Simulation summary

At the HSE06-D3(BJ)//r²SCAN+rVV10 level, the reaction Al* + 3 F* + CO(g) → Al vacancy + AlF3(CO)(g) at a top Al atom (originally bonded to 2 O and 2 F) on amorphous-phase Al2O3, θ(F) = 7.2 nm⁻² (1.11 nm² cell) (remark: not checked against measurements; one patch of a glass that a learned potential made; the surface is metastable, as it has a lower form) shows an overall reaction energy per atom removed of 2.52 eV.
According to LAK on r²SCAN geometries, a Zn atom (bonded to 5 O; to 4 O without the defect; 3.99 Å from the defect) at interstitial H (charge -1; as H on metal; nearest metals Zn at 1.6 Å, In at 1.8 Å, Zn at 3.0 Å, Ga at 3.2 Å and In at 3.3 Å) in amorphous InGaZnO4 (cooled at 270 K/ps) (remark: such values missed their lab check; a learned potential made the glass; usually not the lowest form at this charge; includes a lasting rearrangement of the glass) has a ⁶⁷Zn NMR quadrupolar coupling parameter C_Q of 19.4 MHz.
At the HSE06 on r²SCAN geometries level, an H atom (neighbours In at 1.88 Å (which has 5 O), In at 1.93 Å (5 O); nearest O at 2.80 and 2.83 Å) at an O vacancy holding one H (charge 0; as H on metal; the missing O was bonded to 2 In and 1 Ga; nearest metals In at 1.9 Å, In at 2.0 Å, Ga at 2.7 Å, In at 3.4 Å and In at 3.6 Å) in indium gallium oxide (amorphous, 2 In per 1 Ga) (remark: not checked against measurements; a learned potential made the glass; it may ionize in a larger cell; this form is never the stable one in HSE06) shows a ¹H isotropic hyperfine parameter a of 19.5 MHz, a principal ¹H hyperfine coupling constant of least magnitude of 16.9 MHz, a ¹H hyperfine coupling tensor principal component (intermediate in magnitude) of 17.2 MHz and a largest-magnitude principal value of the ¹H hyperfine tensor of 24.4 MHz.
According to r²SCAN on r²SCAN+rVV10 geometries, an unsupported (101) slab of rutile TiO2 (space group P42/mnm) containing 6 cation layers (2×1 cell, with 2 HF taken up on each face per 50 Å² cell) (remark: not checked against measurements) has a specific surface energy (mean of both faces, relative to the crystal and free HF at 0 K) of 0.00 J/m2 and an energy of adsorption on the initially bare film, per HF (negative when energetically favoured) of -1.925 eV.